First-principles data

When the (001) face of Zr2PdSe6 in C2/m, #12 (slab thickness = 10.1 Å) is calculated with BEEF-vdW, the work function Φ is 6.30 eV.
When the (10-11) face of Y3Se2 in R-3c, #167 (slab thickness = 11.3 Å) is calculated with r²SCAN+D3(BJ)-ATM, the work function Φ is 2.99 eV.
We ran r²SCAN on the (001) face of MnNi2 in I4_1/amd, #141 (slab thickness = 5.4 Å) and found that its work function Φ is 4.76 eV.
We ran GGA-PBEsol on the (100) face of LaAuInGa2 in Imm2, #44 (slab thickness = 4.3 Å) and found that its work function Φ is 4.20 eV.
We ran AM05 on the (100) surface of Fe3Pt4Ni2 in C2/m (7.8 Å film) and found that its work function Φ is 4.26 eV.
When the (010) face of WRuCu2Al6 in Amm2, #38 (slab thickness = 6.4 Å) is calculated with HISS+SOC, the work function Φ is 4.63 eV.
When an atomically thin sheet of MoReS3Se in P2/m, #10 (3L) is calculated with HSE06+D3(BJ) (remark: doubtful), the work function Φ is 4.70 eV.
We ran GGA-PBEsol on the (11-20) surface of LaPtAs in P-6m2 (4.3 Å film) and found that its work function Φ is 3.66 eV.
We ran HSE06 on the (010) surface of Sr2Ni2Sn2N in C2/m (4.2 Å film) and found that its work function Φ is 2.82 eV.
When the (001) surface of Co4GaSe8 in F-43m (10.0 Å film) is calculated with vdW-DF3-opt1, the work function Φ is 5.28 eV.
We ran GGA-PBEsol on the (10-11) face of YMn6Ge6 in P6/mmm, #191 (slab thickness = 11.6 Å) and found that its work function Φ is 4.58 eV.
We ran HSE06 on the (11-20) face of Ti4SnBiN2 in P-6m2, #187 (slab thickness = 8.0 Å) and found that its work function Φ is 3.78 eV.